Simulation summary

* MgCdS2 (space group R3m): WC calculated band gap 1.92 eV
* GeZnO2 (space group P3m1): DFT-HSE06 calculated band gap 1.63 eV